First-principles data

amorphous HfO2 surface at a coverage of 6.7 OH per nm², surface Hf atom (bonded to 5 O; 3.1 Å below the adsorbate-free surface's top heavy atom) beside reacted SiH2 (turned into H3OSi (with OH from the slab, on O)), coverage 0.84 per nm²
functional: r2SCAN on r2SCAN+rVV10 geometries
remark: one small patch, and a learned potential made the glass; other products may be lower; less sure, as electrons probably drifted into a level that the hole pulls down
q_Bader(Hf) with the core hole (hole charge included): 2.14 e